Crystal  Symmetry  Method  Result
zirconium copper antimonide Zr2CuSb  P2_1/m  r²SCAN  Sb quadrupolar coupling constant C_Q (absolute value) 36.7 MHz; highest zero-field quadrupole resonance frequency of the Sb nuclei 10.8 MHz
Hf2ZnIn  P4/mmm  r²SCAN  Zn quadrupolar coupling constant C_Q (absolute value) 15.1 MHz; highest zero-field quadrupole resonance frequency of the Zn nuclei 4.54 MHz; V_zz at the In nucleus -11.0 ×10²¹ V/m²; EFG asymmetry parameter η at the In site 0.00; In quadrupolar coupling constant C_Q (absolute value) 206 MHz; highest zero-field quadrupole resonance frequency of the In nuclei 34.3 MHz
GdI2Cl  C2/m  r2SCAN+rVV10  I quadrupolar coupling constant C_Q (absolute value) 238 MHz; highest zero-field quadrupole resonance frequency of the I nuclei 71.4 MHz; V_zz at the Cl nucleus -3.69 ×10²¹ V/m²; EFG asymmetry parameter η at the Cl site 0.53; Cl quadrupolar coupling constant C_Q (absolute value) 7.29 MHz; highest zero-field quadrupole resonance frequency of the Cl nuclei 3.81 MHz
actinium tin ruthenium oxide AcSnRuO6  P-31c  r²SCAN  Ru quadrupolar coupling constant C_Q (absolute value) 9.50 MHz; highest zero-field quadrupole resonance frequency of the Ru nuclei 2.80 MHz; V_zz at the O nucleus 5.62 ×10²¹ V/m²; EFG asymmetry parameter η at the O site 0.83; O quadrupolar coupling constant C_Q (absolute value) 3.48 MHz; highest zero-field quadrupole resonance frequency of the O nuclei 0.947 MHz
LaNiZnAl  R3m  r²SCAN  Ni quadrupolar coupling constant C_Q (absolute value) 30.9 MHz; highest zero-field quadrupole resonance frequency of the Ni nuclei 15.4 MHz; V_zz at the Zn nucleus 5.89 ×10²¹ V/m²; EFG asymmetry parameter η at the Zn site 0.00; Zn quadrupolar coupling constant C_Q (absolute value) 17.4 MHz; highest zero-field quadrupole resonance frequency of the Zn nuclei 5.21 MHz
strontium calcium antimonide SrCa8Sb6  R-3  r2SCAN+rVV10  Sb quadrupolar coupling constant C_Q (absolute value) 34.9 MHz; highest zero-field quadrupole resonance frequency of the Sb nuclei 9.45 MHz
LaNi4Cu  P-6m2  r²SCAN  Cu quadrupolar coupling constant C_Q (absolute value) 32.8 MHz; highest zero-field quadrupole resonance frequency of the Cu nuclei 16.4 MHz
strontium nickel germanide SrNi5Ge2  Immm  r²SCAN  Ge quadrupolar coupling constant C_Q (absolute value) 24.1 MHz; highest zero-field quadrupole resonance frequency of the Ge nuclei 3.97 MHz
Zr-Cu-Zn compound Zr4CuZn  P4/mmm  r²SCAN  Zn quadrupolar coupling constant C_Q (absolute value) 2.41 MHz; highest zero-field quadrupole resonance frequency of the Zn nuclei 0.723 MHz
ZnICl  Cmmm  r2SCAN+rVV10  I quadrupolar coupling constant C_Q (absolute value) 681 MHz; highest zero-field quadrupole resonance frequency of the I nuclei 193 MHz; V_zz at the Cl nucleus -11.3 ×10²¹ V/m²; EFG asymmetry parameter η at the Cl site 0.29; Cl quadrupolar coupling constant C_Q (absolute value) 22.2 MHz; highest zero-field quadrupole resonance frequency of the Cl nuclei 11.3 MHz
nickel zirconium antimonide Ni2ZrSb  P6_3/mmc  r²SCAN  Zr quadrupolar coupling constant C_Q (absolute value) 8.71 MHz; highest zero-field quadrupole resonance frequency of the Zr nuclei 2.61 MHz; V_zz at the Sb nucleus 1.87 ×10²¹ V/m²; EFG asymmetry parameter η at the Sb site 0.00; Sb quadrupolar coupling constant C_Q (absolute value) 24.5 MHz; highest zero-field quadrupole resonance frequency of the Sb nuclei 7.35 MHz
Sc2MoAg  P4/mmm  r²SCAN  Mo quadrupolar coupling constant C_Q (absolute value) 4.13 MHz; highest zero-field quadrupole resonance frequency of the Mo nuclei 1.24 MHz; V_zz at the Ag nucleus -9.56 ×10²¹ V/m²; EFG asymmetry parameter η at the Ag site 0.02
cesium barium cadmium bromide Cs2BaCdBr6  P2_1/c  r2SCAN+rVV10  Ba quadrupolar coupling constant C_Q (absolute value) 5.69 MHz; highest zero-field quadrupole resonance frequency of the Ba nuclei 3.26 MHz; V_zz at the Cd nucleus -0.58 ×10²¹ V/m²; EFG asymmetry parameter η at the Cd site 0.84
KV2(P2O7)2  P-1  r2SCAN+U  V quadrupolar coupling constant C_Q (absolute value) 8.32 MHz; highest zero-field quadrupole resonance frequency of the V nuclei 1.66 MHz
MgPd2Te  P4/mmm  r²SCAN  Pd quadrupolar coupling constant C_Q (absolute value) 61.9 MHz; highest zero-field quadrupole resonance frequency of the Pd nuclei 18.6 MHz; V_zz at the Te nucleus 5.91 ×10²¹ V/m²; EFG asymmetry parameter η at the Te site 0.00
CsCuF5  Immm  r²SCAN  Cu quadrupolar coupling constant C_Q (absolute value) 25.9 MHz; highest zero-field quadrupole resonance frequency of the Cu nuclei 13.0 MHz
Ba-Mg-Zn-In compound Ba2Mg6ZnIn  R-3m  r²SCAN  Mg quadrupolar coupling constant C_Q (absolute value) 7.47 MHz; highest zero-field quadrupole resonance frequency of the Mg nuclei 2.23 MHz; V_zz at the Zn nucleus 0.94 ×10²¹ V/m²; EFG asymmetry parameter η at the Zn site 0.00; Zn quadrupolar coupling constant C_Q (absolute value) 2.78 MHz; highest zero-field quadrupole resonance frequency of the Zn nuclei 0.833 MHz
NaH2ICl8  C2/m  r2SCAN+rVV10  H quadrupolar coupling constant C_Q (absolute value) 0.156 MHz; highest zero-field quadrupole resonance frequency of the H nuclei 0.118 MHz; V_zz at the I nucleus -4.42 ×10²¹ V/m²; EFG asymmetry parameter η at the I site 0.04; I quadrupolar coupling constant C_Q (absolute value) 73.6 MHz; highest zero-field quadrupole resonance frequency of the I nuclei 22.1 MHz
Hf-Pd-Au compound HfPdAu  P4/nmm  r²SCAN  Pd quadrupolar coupling constant C_Q (absolute value) 90.3 MHz; highest zero-field quadrupole resonance frequency of the Pd nuclei 27.1 MHz
BaLa3Cr3TiO12  Pmmm  r2SCAN+U  Ti quadrupolar coupling constant C_Q (absolute value) 9.18 MHz; highest zero-field quadrupole resonance frequency of the Ti nuclei 1.93 MHz
hafnium manganese cobalt boride Hf2MnCo5B2  P4/mbm  r²SCAN  Mn quadrupolar coupling constant C_Q (absolute value) 11.4 MHz; highest zero-field quadrupole resonance frequency of the Mn nuclei 3.42 MHz; V_zz at the B nucleus -0.24 ×10²¹ V/m²; EFG asymmetry parameter η at the B site 0.51; B quadrupolar coupling constant C_Q (absolute value) 0.240 MHz; highest zero-field quadrupole resonance frequency of the B nuclei 0.125 MHz
Rb3Bi3NpS8  R-3m  r2SCAN+rVV10  Bi quadrupolar coupling constant C_Q (absolute value) 59.7 MHz; highest zero-field quadrupole resonance frequency of the Bi nuclei 9.31 MHz
HfCo2SiB  I4mm  r²SCAN  B quadrupolar coupling constant C_Q (absolute value) 0.302 MHz; highest zero-field quadrupole resonance frequency of the B nuclei 0.151 MHz
C18H15BrF3NO  P1  r2SCAN+rVV10  N quadrupolar coupling constant C_Q (absolute value) 3.46 MHz; highest zero-field quadrupole resonance frequency of the N nuclei 2.91 MHz; V_zz at the Br nucleus 72.0 ×10²¹ V/m²; EFG asymmetry parameter η at the Br site 0.09; Br quadrupolar coupling constant C_Q (absolute value) 537 MHz; highest zero-field quadrupole resonance frequency of the Br nuclei 269 MHz
GdLuCu2O2Te2  P4mm  r²SCAN  Lu quadrupolar coupling constant C_Q (absolute value) 2143 MHz; highest zero-field quadrupole resonance frequency of the Lu nuclei 459 MHz; V_zz at the Cu nucleus 0.62 ×10²¹ V/m²; EFG asymmetry parameter η at the Cu site 0.97; Cu quadrupolar coupling constant C_Q (absolute value) 3.30 MHz; highest zero-field quadrupole resonance frequency of the Cu nuclei 1.89 MHz
CsRbSr2As2  P4mm  r2SCAN+rVV10  Rb quadrupolar coupling constant C_Q (absolute value) 8.26 MHz; highest zero-field quadrupole resonance frequency of the Rb nuclei 4.13 MHz; V_zz at the Sr nucleus 4.22 ×10²¹ V/m²; EFG asymmetry parameter η at the Sr site 0.08; Sr quadrupolar coupling constant C_Q (absolute value) 31.1 MHz; highest zero-field quadrupole resonance frequency of the Sr nuclei 5.18 MHz
barium tantalum oxide BaTa2O6  Pbam  r²SCAN  Ta quadrupolar coupling constant C_Q (absolute value) 1236 MHz; highest zero-field quadrupole resonance frequency of the Ta nuclei 250 MHz
Ca2Ir4AlSi3  P-4m2  r²SCAN  Al quadrupolar coupling constant C_Q (absolute value) 2.35 MHz; highest zero-field quadrupole resonance frequency of the Al nuclei 0.704 MHz
La6SbAs2S3  C2/m  r2SCAN+rVV10  As quadrupolar coupling constant C_Q (absolute value) 9.95 MHz; highest zero-field quadrupole resonance frequency of the As nuclei 4.99 MHz
lanthanum gold indium germanide La2Au4InGe3  P-4m2  r²SCAN  In quadrupolar coupling constant C_Q (absolute value) 225 MHz; highest zero-field quadrupole resonance frequency of the In nuclei 37.5 MHz
Sc-Au-Ga compound ScAu2Ga  P6_3/mmc  r²SCAN  Ga quadrupolar coupling constant C_Q (absolute value) 42.8 MHz; highest zero-field quadrupole resonance frequency of the Ga nuclei 21.4 MHz
LuZn2  Imma  r²SCAN  Zn quadrupolar coupling constant C_Q (absolute value) 15.9 MHz; highest zero-field quadrupole resonance frequency of the Zn nuclei 4.76 MHz